Computed values

crystal  symmetry  system  theory  result
V₃SrO₈(110) surface  C2/m, No. 12  t_film = 14.0 Å  DFT-r2SCAN  ⟨dNN⟩ 1.755 Å; distance between the top and bottom atomic planes of the slab 12.10 Å; minimum atomic pair distance r_min 1.597 Å
SrNiF4  -  (010) film, about 7 Å thick (on the ordered crystal's own axes), with Br for the outermost F  DFT-PBEsol  ⟨dNN⟩ 2.110 Å; z_max − z_min of the atomic positions 7.077 Å; minimum distance d_min from a substitution site to any atom in the rest of the slab 2.396 Å